Computed values

Mg-doped GaP (1×10¹³ cm⁻³) under +0.44% strain
functional: effective-mass theory with HSE06 parameters and dopant level
remark: the next with an even envelope
ΔE to the next level: 25.4 meV

Tc2WGe [#225], (110) slab
functional: r2SCAN+rVV10
work function Φ: 4.67 eV

NpO3F [Immm]
functional: r2SCAN
net spin moment: 0.00 μ_B/atom

CuYAs2 [#129]
functional: r2SCAN
mass per unit volume: 6.72 g/cc
formation energy ΔEcp relative to the most competing phases: -23 meV per atom
cohesion energy: 4.37 eV per atom
DOS at the Fermi level: 0.19 per eV per atom

PbRh2Th2 [#65]
functional: r2SCAN
calculated band gap Eg: 0.00 eV

Rh2CaGe2 [#139], (001) slab, another cut of the same face
functional: r2SCAN
work function Φ: 2.23 eV

chalcopyrite CdSiAs2
functional: HSE06+D3
calculated minimum vertical gap between the valence and conduction bands: 1.69 eV
mass per unit volume: 5.24 g/cc
formation energy ΔEcp relative to the most competing phases: -47 meV per atom
experiment: band gap 1.52 eV (chalcopyrite, 300 K, direct, undoped), density 5.117 g/cm³ (chalcopyrite, X-ray)

MnCoSr2O6 [#225]
functional: r2SCAN+U
V/N: 11.4 Å³ per atom

HgAsO3 [#162]
functional: HSE06
calculated band gap Eg: 2.58 eV

Ga2SrS4 [#66]
functional: r2SCAN
mass per unit volume: 3.53 g/cc
formation energy ΔEcp relative to the most competing phases: 14 meV per atom
cohesion energy: 4.12 eV per atom

matlockite-type BaIF [#129], (001) slab
functional: r2SCAN+rVV10
ionisation energy: 6.97 eV

TcTa [#221], (111) slab
functional: r2SCAN+rVV10
specific surface energy: 3.94 J/m^2

Bi2LaBa3 [#63]
functional: PBE
V/N: 43.0 Å³ per atom

SnEt3(NEt2), 120 °C
functional: our DFT code (PBE-D3)
energy of the transition state on the oxide: -0.66 eV
reaction energy E_rxn on the oxide substrate: -0.69 eV
log₁₀(selectivity for oxide): 8.91
log10 of the dose required to coat the hole (Pa·s): 1.49

BiPbCo2Zr2 [#115]
functional: r2SCAN
V/N: 19.9 Å³ per atom

Hf3Mg2 [#164]
functional: r2SCAN
mass per unit volume: 8.65 g/cc
formation energy ΔEcp relative to the most competing phases: 64 meV per atom
cohesion energy: 4.48 eV per atom
DOS at the Fermi level: 0.86 per eV per atom

CuGaSe2 with 10^18 sodium dopant atoms per cubic centimetre, synthesized at 575 °C with the anion share set to 0.9 and the copper share to 0.9
functional: VASP (PBEsol)
supersaturation Δμ: -0.122 eV

MgO: MgO with 2 B and 1 C added, and 1 Mg removed, in charge state −2, structure 54451d
functional: our DFT code (PBEsol)
net change in energy since the start: -2.86 eV

SnZnNi2Y4 [#140], hydrogen interstitial defect (H_{i})
functional: r2SCAN
binding energy of a single interstitial H atom: 0.77 eV
volume change on inserting one H atom: 0.8 Å³
change in total magnetic moment of the cell on adding one H atom: 0.83 μ_B

Cu3KS2 [#12], element: Cu, temperature: 600, vacancies: 0
functional: PET-MAD, by classical dynamics
activation energy for Cu diffusion in the perfect crystal from MD with a universal potential: 0.62 eV

TiB [#63], nonmagnetic calculation
functional: r2SCAN+rVV10
mass per unit volume: 4.63 g/cc
cohesion energy: 6.51 eV per atom
DOS at the Fermi level: 0.46 per eV per atom
experiment: TiB (Pnma): density 4.565 g/cm³ (X-ray density), cohesive energy 279 kcal/mol (298 K)

PtSeS [P3m1]
functional: HSE06
calculated minimum vertical gap between the valence and conduction bands: 1.23 eV

Zn2K6O5 [#12]
functional: r2SCAN
mass per unit volume: 2.89 g/cc
formation energy ΔEcp relative to the most competing phases: 13 meV per atom
cohesion energy: 3.12 eV per atom

AlNaSi [#129]
functional: r2SCAN+rVV10
mass per unit volume: 2.12 g/cc
formation energy ΔEcp relative to the most competing phases: -100 meV per atom
cohesion energy: 3.37 eV per atom
DOS at the Fermi level: 0.12 per eV per atom